DFT results

r2SCAN gives Li3Mg3In2 [R3m] a L* of 86, an a* (CIELAB colour) of -5, a CIE b* of -5 and a CIELAB chroma C* of 7.
r2SCAN gives BaMg₃Ag₂ [P6/mmm] an imaginary part of the interband dielectric function at 3 eV of 4.6 and an imaginary part of the interband dielectric function at 5 eV of 2.5.
r2SCAN gives CuGa₂ [Fm3̄m] (remark: metallic, and in good metals electrons carry most of the heat) a ratio of bulk modulus to shear modulus of 2.54, a longitudinal sound velocity v_L of 4.45 km/s, a transverse sound velocity of 2.26 km/s, a mean acoustic wave velocity of 2.54 km/s, a Debye characteristic temperature of 301 K and a minimum lattice thermal conductivity of 0.79 W/mK.
r2SCAN gives Mg6PdAu [I4/mmm] a density of states at the Fermi level of 0.28 per eV per atom.